Simulation summary

At the r2SCAN+rVV10 level, triclinic PtC6N4H12Cl2 (P-1) shows an elastic stiffness C24 of -6.9 GPa, an elastic stiffness C25 of -5.9 GPa, an elastic stiffness C26 of 3.6 GPa, an elastic stiffness C34 of -6.0 GPa, an elastic stiffness C35 of -0.7 GPa and an elastic stiffness C36 of 2.6 GPa.
At the r²SCAN level, rhombohedral Sc3Ni2Al7 (R-3m) shows an ε″ (interband, 3 eV) of 16 and an ε″ (interband, 5 eV) of 9.6.
According to r²SCAN, tetragonal VW8 (I4/mmm) has a real part of the dielectric function at 633 nm of -0.36 and an imaginary part of the dielectric function at 633 nm of 27.
According to r2SCAN+rVV10, monoclinic Na3CrPu2Te6 (C2/m) has a saturation magnetization of 0.42 T.
According to r2SCAN+U, ilmenite-type NiMnO3 (R-3) has a Ni-site Vzz of 0.48 ×10²¹ V/m², an asymmetry parameter of the electric field gradient at Ni of 0.00, a size of the Ni NMR quadrupolar coupling CQ of 1.88 MHz, a highest-frequency Ni NQR line of 0.939 MHz, a Mn-site Vzz of 0.81 ×10²¹ V/m² and an asymmetry parameter of the electric field gradient at Mn of 0.00.
At the r²SCAN level, monoclinic K2Cr2SnS6 (C2/m) shows a VB1–VB2 splitting in the spin channel of the VBM of 0.00 eV.
According to r²SCAN, tetragonal VNi6Pd (P4/mmm) has an unscreened plasma frequency of 3.96 eV, a Fermi velocity vF (rms) of 2.36 ×10⁵ m/s, a ρ·λ of 9.34 ×10⁻¹⁶ Ω m², a minimum plasma frequency of 3.80 eV, a largest intraband plasma frequency of 4.03 eV and a ρ0λ along the best axis of 8.91 ×10⁻¹⁶ Ω m².
According to r²SCAN, hexagonal BaPtAu3 (P63/mmc) has a reflectivity at 450 nm of 44 %, a reflectivity at 550 nm of 45 %, a reflectivity at 633 nm of 48 % and a reflectivity at 650 nm of 49 %.